Calculated properties

freestanding GaN thin film with (11-20) orientation and 10 cation layers derived from the wurtzite structure (P63mc), 1 H2O(ads) per side per cell, cell area 29 Å² by r2SCAN+rVV10 (remark: not checked against measurements) -> average bond length of 3-fold coordinated surface N 1.88 Å, average net atomic charge (Bader) of surface nitrogen with 3 cation neighbors -1.55 e, mean bond distance from surface NH to its 3 neighbouring cations 1.95 Å, average Bader charge on surface NH groups coordinated to 3 metal atoms -1.03 e, mean OH–cation bond distance for surface OH with 1 cation neighbour 1.82 Å, average Bader charge of surface OH bonded to 1 cation -0.67 e
a free-standing (110) film of 7 cation layers cut from zinc blende (F-43m) AlN, indexed on a 4.4 × 4.4 × 4.4 Å cell, bare by r2SCAN+rVV10 (remark: not checked against measurements) -> average bond length of 3-fold coordinated surface N 1.81 Å, average net atomic charge (Bader) of surface nitrogen with 3 cation neighbors -2.34 e